Calculated properties

At the vdW-DF2 level, atomic O adsorbed on the clean IrO2(110) surface (coverage 0.83 per nm²) (remark: the thin slab distorts) shows a min. d(O–Ir), adsorbate O to surface Ir of 1.80 Å.

At the rev-vdW-DF2 level, adsorbed CH3CH2O on Ir(111) with preadsorbed F at 11.6 atoms/nm² (1.03 nm² cell) shows a minimum bond length from adsorbed-species oxygen to surface iridium of 2.16 Å, a length of the C–H bond in the adsorbed state of 1.10 Å, an adsorbate C–C bond length of 1.50 Å and a length of the C–O bond in the adsorbed state of 1.49 Å.